DFT results

[TM] hexagonal TaHg3 in P-6m2, #187, fixed TaAu3 cell: density of states within about 0.2 eV of the Fermi level = 0.487 states/eV per atom, mean Fermi velocity = 5.295 10⁵ m/s
[r²SCAN] orthorhombic RuW3Ni2Cu2Al8 in Fmmm, #69: density of states within about 0.4 eV of the Fermi level = 0.477 states/eV per atom, shear modulus (Hill average) = 66.22 GPa, Young's modulus (Hill average) = 176.0 GPa, Poisson's ratio (Hill average) = 0.329, longitudinal speed of sound in a polycrystal = 5.536 km/s, transverse speed of sound in a polycrystal = 2.794 km/s
[PBEsol+DMFT] tetragonal Mn3Co3Pt2Ni2 in P4mm, #99: largest lasting moment of a d shell in the paramagnet = 3.214 μB, largest instantaneous moment of a d shell = 3.447 μB
[HSE06] Ca2Al3Ga5 in P2: calculated band gap = 0.0 eV